First-principles data

1. Pd2ZrLi (P6_3/mmc): DFT (PBEsol) bulk modulus B 125 GPa
2. ZnCuPdSr (R3m): PET-OMat-S (machine-learned potential) bulk modulus B 47 GPa
3. Hg3MgS4 (P-43m): HSE06 hybrid DFT bulk modulus B 59 GPa
4. Co5Si6 (Immm): DFT (PBEsol) bulk modulus B 212 GPa